Simulation summary

r2SCAN gives Ba3Pt2ZrO9 (barium platinum zirconium oxide) in P63/mmc a F_vib(50 K) of 57 meV atom⁻¹, a F_vib(100 K) of 54 meV atom⁻¹, a F_vib(200 K) of 41 meV atom⁻¹, a F_vib(298 K) of 20 meV atom⁻¹, a F_vib(600 K) of -83 meV atom⁻¹ and a F_vib(1000 K) of -275 meV atom⁻¹. r2SCAN predicts that testibiopalladite (PdSbTe) has a F_vib(50 K) of 21 meV atom⁻¹, a F_vib(100 K) of 16 meV atom⁻¹, a F_vib(200 K) of -9 meV atom⁻¹, a F_vib(298 K) of -46 meV atom⁻¹, a F_vib(600 K) of -203 meV atom⁻¹ and a F_vib(1000 K) of -472 meV atom⁻¹. r2SCAN+U gives Sr6UO8 (strontium uranium oxide) in Fm-3m a F_vib(50 K) of 43 meV atom⁻¹, a F_vib(100 K) of 40 meV atom⁻¹, a F_vib(200 K) of 26 meV atom⁻¹, a F_vib(298 K) of 3 meV atom⁻¹, a F_vib(600 K) of -111 meV atom⁻¹ and a F_vib(1000 K) of -319 meV atom⁻¹. r2SCAN predicts that CoZr6Cl15 in Im-3m has a F_vib(50 K) of 34 meV atom⁻¹, a F_vib(100 K) of 30 meV atom⁻¹, a F_vib(200 K) of 12 meV atom⁻¹, a F_vib(298 K) of -17 meV atom⁻¹, a F_vib(600 K) of -147 meV atom⁻¹ and a F_vib(1000 K) of -378 meV atom⁻¹. r2SCAN predicts that NaGeNbO5 in P21/c has a F_vib(50 K) of 69 meV atom⁻¹, a F_vib(100 K) of 68 meV atom⁻¹, a F_vib(200 K) of 58 meV atom⁻¹, a F_vib(298 K) of 41 meV atom⁻¹, a F_vib(600 K) of -46 meV atom⁻¹ and a F_vib(1000 K) of -216 meV atom⁻¹. r2SCAN+rVV10 gives BaSrVS4 (barium strontium vanadium sulfide) in P21/m a F_vib(50 K) of 33 meV atom⁻¹, a F_vib(100 K) of 29 meV atom⁻¹, a F_vib(200 K) of 8 meV atom⁻¹, a F_vib(298 K) of -23 meV atom⁻¹, a F_vib(600 K) of -160 meV atom⁻¹ and a F_vib(1000 K) of -401 meV atom⁻¹. r2SCAN gives Ba7In(BO3)6 in R-3 a F_vib(50 K) of 78 meV atom⁻¹, a F_vib(100 K) of 76 meV atom⁻¹, a F_vib(200 K) of 63 meV atom⁻¹, a F_vib(298 K) of 42 meV atom⁻¹, a F_vib(600 K) of -54 meV atom⁻¹ and a F_vib(1000 K) of -233 meV atom⁻¹. r2SCAN gives Na3Ca3AlP4 in P63mc a F_vib(50 K) of 37 meV atom⁻¹, a F_vib(100 K) of 34 meV atom⁻¹, a F_vib(200 K) of 18 meV atom⁻¹, a F_vib(298 K) of -8 meV atom⁻¹, a F_vib(600 K) of -130 meV atom⁻¹ and a F_vib(1000 K) of -350 meV atom⁻¹.